DFT results

Calculations on In$_2$Pd$_4$Ti$_3$ZrSb$_2$ in C2 with r2SCAN (remark: doubtful) yield a conduction-band effective mass of 1.13 m_e.
Calculations on AgPtTi in P2/m with r2SCAN yield a density of electronic states g(E) within roughly 0.4 eV on either side of the Fermi level of 0.781 states/eV per atom, a spin polarisation in the vicinity of the Fermi level of 33.74 % and a largest local spin magnetic moment μ$_{spin}$ of 0.825 Bohr magnetons.
Calculations on Pd$_2$La$_2$PAsO$_2$ in P4mm with r2SCAN yield an a of 4.193 angstrom, a unit-cell parameter c of 8.329 angstrom, a density of 7.127 g/cc, a mean NN distance of 2.407 angstrom and an average distance between Pd and its 4 nearest neighbours of 2.445 angstrom.
Calculations on Sn substituting for Co in TaCo2 in Fd-3m (1 in 16) with PBEsol+SOC yield a density of electronic states g(E) within roughly 0.4 eV on either side of the Fermi level of 1.345 states/eV per atom, a total magnetic moment per cell of 0.024 Bohr magnetons and a largest local spin magnetic moment μ$_{spin}$ of 0.009 Bohr magnetons.
With r2SCAN, we obtain for Au$_4$Y$_3$LaGe$_4$ in C2/m a formation energy per atom of -0.9 eV atom⁻¹.
With r2SCAN, we obtain for Si substituting for C (next to 3 Mo and 3 Ti) in TiMo3C2N2 in P3m1 (1 in 8) a density of electronic states g(E) within roughly 0.4 eV on either side of the Fermi level of 0.347 states/eV per atom, a spin polarisation in the vicinity of the Fermi level of -12.14 %, a total magnetic moment per cell of 3.305 Bohr magnetons and a largest local spin magnetic moment μ$_{spin}$ of 0.498 Bohr magnetons.
Calculations on VTiAs in P4/nmm with PBEsol+DMFT yield a largest long-lived d-shell local moment in the paramagnetic state of 0.141 Bohr magnetons, a largest equal-time local magnetic moment of any d shell of 1.819 Bohr magnetons and a quasiparticle mass enhancement of 1.225.
With WC, we obtain for a film with its surfaces parallel to the (001) planes of PtCo$_2$ (approximately 11 Å thick) (remark: doubtful) a spin polarisation in the vicinity of the Fermi level of -76.29 %.
With r2SCAN+D3(BJ), we obtain for a freestanding sheet of TaZr$_2$Se$_5$Te in Cm (1-layer) (remark: doubtful) a workfunction of 5.0 eV.
Calculations on a sheet of PdSnS4 in P2/m (1 layer) with HSE06+D3 yield a valence band maximum below the vacuum level of 6.9 eV.
Calculations on a (100)-oriented surface of Sr$_3$SeTe$_2$ in Immm (9.1 Å slab) with r2SCAN yield a valence band maximum below the vacuum level of 4.4 eV.
Calculations on a neutral Ga vacancy in Sr3GaO in Pm-3m (40-atom cell) with TM yield a density of electronic states g(E) within roughly 0.4 eV on either side of the Fermi level of 0.586 states/eV per atom.
Calculations on Ti$_4$CO$_5$ in C2/m with HSE06 (remark: doubtful: it includes the strain energy of another functional's geometry) yield a formation energy per atom of -2.6 eV atom⁻¹.
Calculations on Br$_\text{O}$ in 2H-barium nickel trioxide in P6$_3$/mmc (2.78% Br doping) with GW (G0W0 from r2SCAN) yield a calculated energy gap between occupied and unoccupied states of 1.195 eV.
With HISS, we obtain for Pd2CuIn in P3m1 a density of electronic states g(E) within roughly 0.2 eV on either side of the Fermi level of 0.289 states/eV per atom and an avg. Fermi velocity v$_F$ of 8.926 10⁵ m/s.
Calculations on IrCo2 in C2/m with PET-OMat-S (machine-learned potential) yield a formation energy per atom of 0.0 eV atom⁻¹.